First-principles data

formula	symmetry	functional	result	expt.
sulvanite Cu3VS4	P-43m	BEEF-vdW	E_f -0.60 eV per atom	-
antifluorite Li₂S	-	vdW-DF3-opt2	a-axis lattice constant 5.664 Å	a = 5.71 Å (fluorite, X-ray diffraction)